Calculated properties

r2SCAN+rVV10 run on initially unpassivated tungsten (110) surface with fluorine adsorbed to an areal density of 14.2 atoms/nm², 0.85 nm² slab cell finished: mean Bader charge (added F bonded to 2 W) = -0.68 e, mean F-W bond length (added F bonded to 2 W) = 2.095 Å